Calculations on the (100) surface of TiSi [Cmmm] (3.6 Å film) with r2SCAN+rVV10 yield a work function of 3.81 eV.
With r2SCAN, we obtain for a neutral Co-on-Ti antisite (CoTi) in cubic Laves phase TiCo2 (24-atom cell, Ti-rich) (remark: doubtful: the cells may be in different spin or electronic states, so their differences needn't come from the stated change) a defect formation energy of -1.10 eV.
Calculations on a neutral Ti vacancy in TiCo2Mn [Fm-3m] (32-atom cell, from the pure elements) with PET-OMat-S (machine-learned potential) yield a defect formation energy of 3.29 eV.
With PBEsol+U, we obtain for the (0 0 1) surface plane of rutile MnF2 [P4_2/mnm] (6.6 Å film) (remark: not the ground state) an ionization potential of 5.85 eV.
With PBE, we obtain for the (11-20) surface of CuPt-ordered GaAlAs2 [R3m] (6.0 Å film) an electron affinity of 4.93 eV.
With PBE, we obtain for ScAuGa [P63mc] a density of states within about 0.2 eV of the Fermi level of 0.686 states/eV per atom.
With RPBE, we obtain for an In dopant on a Cd site (InCd) (site 3 of 3) in Cd3ZnS2Se2 [Pm] (1 in 12) (remark: doubtful: it includes the strain energy of another functional's geometry) a substitution energy of 0.78 eV.
With PBE+D3(BJ), we obtain for NbWS2Se2 [Cm] an energy of formation of -0.88 eV per atom.
Calculations on the (110) surface of Nb3MoCo2 [Fmm2] (8.5 Å film) with PBE yield a work function of 3.77 eV.
With PBE+D3, we obtain for ZnSnBr6 (zinc tin bromide) [R3] a lowest optical phonon at the zone centre (negative if imaginary) of 63.07 cm⁻¹.
Calculations on the (110) surface of Ti2MoAl [Fm-3m] (8.9 Å film) with PBEsol yield a mean distance to the nearest neighbour of 2.647 Å, a distance between the film's outermost nuclei of 6.668 Å and a shortest distance between two atoms of 2.551 Å.
With rSCAN, we obtain for a neutral Tl-on-Te antisite (TlTe) in Cu2TlTe2 (copper thallium telluride) [I4/mmm] (25-atom cell) a density of states within about 0.4 eV of the Fermi level of 0.371 states/eV per atom.
With PBE+D3(BJ), we obtain for the neutral Sb vacancy (VSb) (next to 4 In) in In2AlSb2As [P3m1] (24-atom cell) (remark: doubtful: the moment doesn't fit the electron count, so bands are partly filled on this k-mesh) a theoretical gap between filled and empty levels of 0.000 eV.
With LDA, we obtain for Ba2S3 (barium sulfide) [I4_1md] a theoretical band gap of 1.42 eV.
With r2SCAN, we obtain for a Hf dopant on a Ta site (HfTa) in Ta2Nb3N5 (tantalum niobium nitride) [P-6m2] (1 in 8) a lattice constant a of 2.953 Å, a lattice constant c of 14.40 Å, a mean distance from the doped site to its 6 nearest neighbours of 2.258 Å and a change in volume per atom of 0.455 %.
Calculations on the (11-20) surface of GaBNP [R3m] (9.6 Å film) with r2SCAN yield an electron affinity of 4.09 eV.
With MACE-MPA-0+D3(BJ) (machine-learned potential), we obtain for a neutral interstitial H atom (H_i) in CaS (calcium sulfide) [I4/mmm] (under -1.5% of biaxial strain in the (001) plane, 32-atom cell, Ca-rich) a defect formation energy of 1.41 eV.
Calculations on a 2D sheet of InGaSe2 (indium gallium selenide) [Cm] (2 layers) with PBE+D3 (remark: doubtful) yield an ionization potential of 5.59 eV.
Calculations on FeCoB2 (iron cobalt boride) [Pmn2_1] with PBEsol yield an energy of formation of -0.45 eV per atom.
With CHGNet 0.3.0 (machine-learned potential), we obtain for the (1 0 0) surface plane of Y3Ru intermetallic [Pnma] (3.6 Å film) a surface energy of 1.03 J/m².
In experiments on CoSi2 (Fm-3m), the work function is 4.55 eV (polycrystal). With PBEsol, we obtain for the (1 1 1) surface plane of fluorite-type CoSi2 [Fm-3m] (15.3 Å film) a work function of 5.16 eV.
Calculations on InGa5As6 (indium gallium arsenide) [P31m] with PBEsol yield a bulk modulus of 67 GPa.
With MACE-MPA-0 (machine-learned potential), we obtain for a neutral Sb-on-Ge antisite (SbGe) in GeBiSbS4 [R3m] (28-atom cell, from the pure elements) (remark: doubtful: it includes the strain energy of another functional's geometry) a defect formation energy of 0.07 eV.
Calculations on the (0 1 0) surface plane of BiAuO3 (bismuth gold oxide) [Ama2] (19.8 Å film) with PBEsol yield an ionization potential of 5.44 eV.